Computed values

[harmonic transition-state theory on RPBE//rev-vdW-DF2] the reaction Ru(cymene)(chd)* → Ru(cymene)* + chd* on Ru(10-15) precovered with 5.9 O per nm², 1.69 nm² cell, chd: 1,3-cyclohexadiene, cymene: p-cymene (remark: the barrier may be far too high, as the path may not begin at the reactant's lowest pose; the layer rearranges into a higher form than its reference, and a lower one may exist; the search may have missed a lower arrangement of the layer; may be too fast, as any rise to the separated fragments isn't counted): log10 of the unblocked reaction probability per gas-surface encounter at 300 °C (no blocking by the layer) = -15.0
[harmonic transition-state theory on r2SCAN+rVV10//rev-vdW-DF2] reaction Mo(C6H6)2* → Mo(cyclo[CCHCHCHCHCH])(C6H6)* + H* on Mo(321) precovered with 10.8 O per nm², slab area 1.67 × 10⁻¹⁴ cm² per cell (remark: the same calculation in rev-vdW-DF2 missed its lab check on clean surfaces' barriers; any barrier to entering the layer is left out; may be too fast, as any rise to the separated fragments isn't counted): log10 of the unblocked reaction probability per gas-surface encounter at 300 °C (no blocking by the layer) = 0.0